[DFT-r2SCAN] C3 Hf4 N2 Sc1 [R-3m, No. 166]: R(450 nm) = 35 %, R(550 nm) = 35 %, R(633 nm) = 28 %, R(650 nm) = 29 %
[DFT-r2SCAN] Mg1 O8 P2 Sn1 [C2/m, No. 12]: electron mass parallel to the b-axis = 0.48 m₀, electron effective mass along [10−1] = 0.65 m₀, effective mass of electrons at an angle of 10° to [101] = 0.69 m₀
[DFT-r2SCAN] Ge3 In6 La7 Rh5 [P-6, No. 174]: In 5s orbital occupancy per atom = 1.2, occupied In 5s band centre relative to EF = -5.51 eV, In 5p orbital occupancy per atom = 2.0, occupied In 5p band centre relative to EF = -2.24 eV, Ge 4s orbital occupancy per atom = 1.3, occupied Ge 4s band centre relative to EF = -8.39 eV
[r²SCAN+rVV10] Ir1 Se4 W1 [Cm, No. 8]: incompressibility = 47 GPa
[DFT-r2SCAN] Mg1 N6 Ti5 [C2/m, No. 12]: C46 = 10.6 GPa
[DFT-r2SCAN] Pt2FeAl [Pmmm]: average Bader volume per Pt atom = 20.6 Å³, average Bader volume per Fe atom = 10.2 Å³, average Bader volume per Al atom = 5.2 Å³
[r²SCAN+U] Fe2 Mg1 O6 Sb1 [P1, No. 1]: magnetization M = 0.10 μB/atom
[r²SCAN+rVV10] C6H6BrCuNO4 [P2_1/c, No. 14]: electron effective mass m* = 35.00 m₀
[DFT-r2SCAN] Ba1 Mg3 Pt2 [C2/m, No. 12]: density of states at the Fermi energy = 0.32 per eV per atom
[r²SCAN+rVV10] Ag1 Cs5 I4 [I4/mmm, No. 139]: in-plane (ab) hole effective mass = 0.72 m₀
[DFT-r2SCAN] Ba2 Ir1 Pt3 Sb4 [P-4m2, No. 115]: ΔHf = -0.79 eV per atom
[DFT-r2SCAN] Ba1 Pt2 [Fd-3m, No. 227]: average Bader charge of Ba = 1.25 e, average Bader charge of Pt = -0.62 e
[DFT-r2SCAN] Hf1 La1 Ni10 [Pmmm, No. 47]: La 5d orbital occupancy per atom = 2.6, occupied La 5d band centre relative to EF = -2.86 eV, La 4f orbital occupancy per atom = 0.3, occupied La 4f band centre relative to EF = -1.85 eV, Hf 5d orbital occupancy per atom = 3.0, occupied Hf 5d band centre relative to EF = -3.01 eV
[DFT-HSE06] (H3O)HSO4 [P21/c]: theoretical bandgap energy = 7.88 eV
[r²SCAN+rVV10] C20H22AuF6N2O6Sb [P-1, No. 2]: Sb quadrupolar coupling magnitude = 13.4 MHz, highest-frequency Sb NQR line = 3.58 MHz
[r²SCAN+rVV10 shifted to the HSE06 gap] MgInNpCl6 [P-31c]: refractive index n (λ → ∞) = 1.76, optical dielectric constant = 3.10, refractive index n (λ = 589 nm) = 1.79, birefringence Δn at long wavelengths = 0.032, birefringence at a wavelength of 589 nm = 0.035, Abbe number = 33